We ran Tersoff (force field) on Ge7Si (No. 115) (uniaxially strained by -1% along [100]) (remark: without LO-TO splitting) and found that its top optical phonon is 434 cm⁻¹.

We ran HSE06 hybrid DFT on CdPb3SeTe3 (No. 8) (P = 6 GPa) and found that its calculated band gap is 0.57 eV.

We ran GGA-PBEsol on Hg4Ag5 (I4/mmm) and found that its density of states within about 0.2 eV of the Fermi level is 0.277 states/eV per atom.

When C14H24Si2 (No. 12) (P = 2 GPa) is calculated with rVV10 (remark: doubtful), the mean electron mass is 1.76 electron masses.

When Bi2Ba4S (No. 139) is calculated with mBEEF, the hole mass (harmonic mean over directions) is 0.474 m_e.

We ran GGA-PBEsol on orthorhombic tridymite (silicon(IV) oxide) (No. 20) ([001]–[100] shear strain: +3.6%) and found that its calculated band gap is 5.59 eV. In the lab, unstrained SiO2 (amorphous, fused silica) shows a band gap of 9.0 eV (298 K).

When cubic quadruple perovskite Mn7LaO12 (P = 8 GPa) is calculated with PET-OMat-S (machine-learned potential), the volume is 10.4 Å³ per atom.

We ran r2SCAN meta-GGA on InAlPAs (P3m1) (+1.5% uniaxial strain along [1-100]) and found that its hole mass (harmonic mean over directions) is 0.237 m_e, its energy relative to the unstrained cell is 1.706 meV/atom and its uniaxial stress, positive in tension is 1.523 GPa.

When InAl (No. 59) is calculated with r2SCAN meta-GGA (remark: doubtful: it includes the strain energy of another functional's geometry), the energy relative to the Pmma order is -53.19 meV/atom.

We ran r2SCAN+D3(BJ) on HfSn3S6Se2 (P3m1) and found that its hole mass (harmonic mean over directions) is 0.553 m_e.

We ran GGA-PBEsol on uranium nitride chloride (UNCl) (No. 129) (uniaxial ε_[001] = +3%, ε⊥ = 0) and found that its mean distance to the nearest neighbour is 2.511 Å, its shortest distance from Cl to its first shell of neighbours is 3.075 Å and its longest distance from Cl to its first shell of neighbours is 3.394 Å.

When ZrCdN2 (No. 141) is calculated with BEEF-vdW, the bulk modulus is 160 GPa.